Calculated properties

- La3Nb4C7 [Immm]: r²SCAN mass per unit volume 6.63 g/cm³, cohesion energy 6.92 eV per atom, Fermi-level density of states 0.209 per eV per atom
- Zr3Si2 [P4/mbm]: LDA mass per unit volume 6.15 g/cm³, E_hull (compound itself excluded from the hull) -35 meV per atom, Fermi-level density of states 0.79 per eV per atom; vs experiment: density 5.9 g/cm³ (tetragonal, theoretical density)
- Sr2MgGeO5 [Ima2]: r²SCAN mass per unit volume 4.64 g/cm³, E_hull (compound itself excluded from the hull) 142 meV per atom, cohesion energy 5.25 eV per atom
- Zr5Ge4 [P21/c]: r²SCAN mass per unit volume 7.13 g/cm³, E_hull (compound itself excluded from the hull) -34 meV per atom, cohesion energy 5.81 eV per atom, Fermi-level density of states 0.58 per eV per atom
- TlAg2Zn2As3O12 [I41/acd]: r²SCAN mass per unit volume 6.66 g/cm³, E_hull (compound itself excluded from the hull) 45 meV per atom, cohesion energy 3.85 eV per atom
- Th3YCa2Sb6 [P-31m]: r²SCAN mass per unit volume 6.64 g/cm³, E_hull (compound itself excluded from the hull) 110 meV per atom, cohesion energy 4.58 eV per atom, Fermi-level density of states 0.40 per eV per atom
- NiLiF6 [R-3]: r2SCAN+U+rVV10 mass per unit volume 3.70 g/cm³, E_hull (compound itself excluded from the hull) 95 meV per atom, Fermi-level density of states 0.59 per eV per atom
- Sn9Sb6OSe2 [Cm]: r²SCAN mass per unit volume 6.25 g/cm³, E_hull (compound itself excluded from the hull) 113 meV per atom, cohesion energy 3.07 eV per atom, Fermi-level density of states 0.10 per eV per atom
- Bi3AuNi [P63mc]: r2SCAN+rVV10 mass per unit volume 12.01 g/cm³, E_hull (compound itself excluded from the hull) 65 meV per atom, cohesion energy 3.21 eV per atom, Fermi-level density of states 0.49 per eV per atom
- In3Y6O2 [I4/mmm]: r²SCAN mass per unit volume 5.58 g/cm³, E_hull (compound itself excluded from the hull) 88 meV per atom, cohesion energy 4.91 eV per atom, Fermi-level density of states 0.41 per eV per atom
- ZrHf4Pb5O15 [R3m]: r²SCAN mass per unit volume 9.56 g/cm³, E_hull (compound itself excluded from the hull) 23 meV per atom, cohesion energy 6.26 eV per atom
- Ir4Sr5As4Cl2F4 [I4/mmm]: r2SCAN+rVV10 mass per unit volume 7.68 g/cm³, cohesion energy 5.30 eV per atom, Fermi-level density of states 0.221 per eV per atom
- CsSrRu4As4 [P4/mmm]: r²SCAN mass per unit volume 6.90 g/cm³
- tungstia (WO3) [P21/c]: r2SCAN+U+rVV10 mass per unit volume 7.57 g/cm³, E_hull (compound itself excluded from the hull) -64 meV per atom; vs experiment: WO3 (α): density 7.29 g/cm³ (theoretical (X-ray) density)
- Sr2RuMoO8 [I-4]: r²SCAN mass per unit volume 4.74 g/cm³, E_hull (compound itself excluded from the hull) 0 meV per atom, cohesion energy 5.48 eV per atom
- AgLi2As [Cmcm]: r2SCAN+rVV10 mass per unit volume 4.68 g/cm³, E_hull (compound itself excluded from the hull) 49 meV per atom, cohesion energy 2.87 eV per atom